First-principles data

PBEsol on r2SCAN+rVV10 geometries predicts that a free-standing (01-12) film of 8 cation layers cut from α (corundum, R-3c) Al2O3 (indexed on a 4.8 × 4.8 × 13.0 Å cell, with 3 H2O taken up on each face per 24 Å² cell) (remark: not checked against measurements) has an energy with respect to the bulk α phase (corundum, R-3c) and gas-phase H2O at 0 K of -142.6 meV per cation.